First-principles data

Within ωB97M-V//r²SCAN+rVV10, SiH2 on fluorinated monoclinic HfO2(-111) with 18.3 F/nm² (non-dissociative adsorption, θ = 0.76 nm⁻²) (remark: not checked against measurements; the surface is metastable, as it has a lower form; a bond of the surface opens) is found to have an adsorption energy (negative if bound) of -1.00 eV. HF adsorbed on silicon (100)-(2×1) with one NH2 and one H on every dimer, the NH2 groups lined up on the same side of the row (non-dissociative adsorption, θ = 0.85 nm⁻²) was studied in RPBE-D3//r²SCAN+rVV10 (remark: not checked against measurements), where its adsorption energy (negative if bound) equals -0.70 eV. Within ωB97M-V//r²SCAN+rVV10, CH2 on an amorphous SiO2 film surface with [OH] = 4.1 nm⁻² (non-dissociative adsorption, θ = 0.69 nm⁻²) (remark: the same calculation in r2SCAN+rVV10 missed its lab check; one small patch, and a learned potential made the glass; the surface is metastable, as it has a lower form; at best metastable, as a reacted form is lower in r2SCAN+rVV10) is found to have an adsorption energy (negative if bound) of -0.17 eV. I atom adsorbed on the Si-terminated NiSi2(111) surface was studied in r²SCAN+rVV10//rev-vdW-DF2 (remark: the same calculation in rev-vdW-DF2 missed its lab check), where its adsorption energy (negative if bound) equals -2.59 eV and its formation energy (against HI(g) and H2(g)) equals -1.50 eV. Within vdW-DF2, Sn(NMe2)4 adsorbed on Ru(0001), with a full layer of H in fcc hollows (coverage 0.99 per nm², intact) (remark: not checked against measurements; at best metastable, as a reacted form is lower in r2SCAN+rVV10) is found to have an adsorption energy (negative if bound) of -0.80 eV. the CH2F2 adsorption complex on clean Rh(111) (non-dissociative adsorption, θ = 1.01 nm⁻²) was studied in r²SCAN+rVV10 (remark: this method missed its lab check), where its adsorption energy (negative if bound) equals -0.36 eV. Within rev-vdW-DF2//r²SCAN+rVV10, NH3 on dimer-reconstructed diamond(100) (2×1) with a single H on each dimer atom (non-dissociative adsorption, θ = 0.99 nm⁻²) (remark: not checked against measurements) is found to have an adsorption energy (negative if bound) of -0.12 eV. MoOCl4 on fluorinated α-Al2O3(0001) with 15.3 bridging F/nm² (non-dissociative adsorption, θ = 0.73 nm⁻²) was studied in r²SCAN+rVV10 (remark: not checked against measurements), where its adsorption energy (negative if bound) equals -0.46 eV. WCl6 on clean NiSi(010) (Pnma setting, b the shortest axis) (non-dissociative adsorption, θ = 0.89 nm⁻²) was studied in rev-vdW-DF2 (remark: not checked against measurements; may include a relaxation of the slab itself; the thin slab distorts; the surface is metastable, as it has a lower form; at best metastable, as a reacted form is lower in r2SCAN+rVV10), where its adsorption energy (negative if bound) equals -2.82 eV. Within ωB97M-V//r²SCAN+rVV10, SiHCl3 adsorbed on hydroxylated monoclinic ZrO2(-111), with 4.5 bridging OH per nm² (coverage 0.75 per nm², intact) (remark: not checked against measurements; at best metastable, as a reacted form is lower in r2SCAN+rVV10; a bond of the surface opens) is found to have an adsorption energy (negative if bound) of -2.28 eV. H/β-Si3N4(10-10) (bare surface) (adsorbate loading of 0.76 per nm²) was studied in HSE06-D3//r²SCAN+rVV10 (remark: not checked against measurements), where its adsorption energy (negative if bound) equals -3.43 eV and its adsorption energy (against half a free H2 molecule) equals -1.17 eV. Pt(MeCp)Me3 adsorbed on TiN(111), with a full layer of NH in the places of the next N (coverage 1.08 per nm², intact) was studied in rev-vdW-DF2 (remark: not checked against measurements; an idealized termination), where its adsorption energy (negative if bound) equals -0.62 eV. MoH2Cp2 adsorbed on Mo/N-terminated β-Mo2N(001) was studied in RPBE//rev-vdW-DF2 (remark: the same calculation in rev-vdW-DF2 missed its lab check), where its adsorption energy (negative if bound) equals -1.31 eV and its formation energy (against Mo(s), CH4(g) and H2(g)) equals 11.81 eV. MoCl5 adsorbed on clean Ge(100)-(2×2), primitive cell, buckled dimers (non-dissociative adsorption, θ = 0.78 nm⁻²) was studied in rev-vdW-DF2//r²SCAN+rVV10 (remark: the same calculation in r2SCAN+rVV10 missed its lab check), where its adsorption energy (negative if bound) equals -2.22 eV. CHF3 adsorbed on bare cubic TaN(100), distorted (coverage 0.65 per nm², intact) was studied in r²SCAN+rVV10 (remark: this method missed its lab check; the thin slab distorts; the surface is metastable, as it has a lower form), where its adsorption energy (negative if bound) equals -0.45 eV. Within rev-vdW-DF2, Ni(tmeda)Cl2 adsorbed on Ni-terminated δ-Ni2Si(100) (axes b < a < c) (tmeda: tetramethylethylenediamine) (remark: this method missed its lab check) is found to have an adsorption energy (negative if bound) of -2.59 eV and a formation energy (against Ni(s), CH4(g), NH3(g), HCl(g) and H2(g)) of 2.51 eV. Within HSE06-D3//r²SCAN+rVV10, HBr on fluorinated rutile SnO2(110) (4.7 terminal F and 4.7 bridging F per nm²) (non-dissociative adsorption, θ = 0.78 nm⁻²) (remark: not checked against measurements; depends on the slab's thickness) is found to have an adsorption energy (negative if bound) of -0.35 eV. Mo(111) with adsorbed SiH3Br was studied in RPBE//rev-vdW-DF2 (remark: the same calculation in rev-vdW-DF2 missed its lab check), where its adsorption energy (negative if bound) equals -1.27 eV and its formation energy (against SiH4(g), HBr(g) and H2(g)) equals -1.95 eV. Within rev-vdW-DF2//r²SCAN+rVV10, Hf(NMe2)4 adsorbed on bare hexagonal La2O3(0001) (non-dissociative adsorption, θ = 0.83 nm⁻²) (remark: not checked against measurements) is found to have an adsorption energy (negative if bound) of -2.14 eV. Within RPBE-D3//r²SCAN+rVV10, O2 adsorbed on GaN(0001) with OH on 3/4 of the top Ga atoms and H2O on the remaining 1/4 (non-dissociative adsorption, θ = 0.95 nm⁻²) (remark: not checked against measurements; the slab has an unscreened polarization field; the surface is metastable, as it has a lower form) is found to have an adsorption energy (negative if bound) of -0.10 eV. SiMe3(NMe2) adsorbed on fluorinated bixbyite Y2O3(111), with 3.1 bridging F per nm² (non-dissociative adsorption, θ = 0.52 nm⁻²) was studied in ωB97M-V//r²SCAN+rVV10 (remark: not checked against measurements), where its adsorption energy (negative if bound) equals -1.28 eV. SiI3N(C(CH3)(NCH3))(CH3)/Si-terminated CoSi2(111) was studied in RPBE//rev-vdW-DF2 (remark: the same calculation in rev-vdW-DF2 missed its lab check; a lower, chelated state may have been missed), where its adsorption energy (negative if bound) equals 0.62 eV and its formation energy (against CH4(g), NH3(g), SiH4(g), HI(g) and H2(g)) equals 3.93 eV. Ni(111) with adsorbed N2H4 was studied in RPBE//rev-vdW-DF2 (remark: the same calculation in rev-vdW-DF2 missed its lab check), where its adsorption energy (negative if bound) equals -0.39 eV and its formation energy (against NH3(g) and H2(g)) equals 1.62 eV. AlMe3 adsorbed on a free monolayer of h-BN (coverage 0.74 per nm², intact) was studied in RPA+rSE@PBEsol//r²SCAN+rVV10 (remark: not checked against measurements; counts from the monomer, though the vapour can be largely dimers), where its adsorption energy (negative if bound) equals -0.56 eV. Within RPBE-D3//r²SCAN+rVV10, Mo(CO)6 adsorbed on bare β-Ga2O3(010) (coverage 0.73 per nm², intact) (remark: not checked against measurements; the surface is metastable, as it has a lower form) is found to have an adsorption energy (negative if bound) of -0.69 eV. GaMe3 adsorbed on hydroxylated anatase TiO2(001), with 4.7 terminal OH per nm² (non-dissociative adsorption, θ = 0.78 nm⁻²) was studied in HSE06-D3//r²SCAN+rVV10 (remark: not checked against measurements; the real surface's reconstruction is left out), where its adsorption energy (negative if bound) equals -1.01 eV.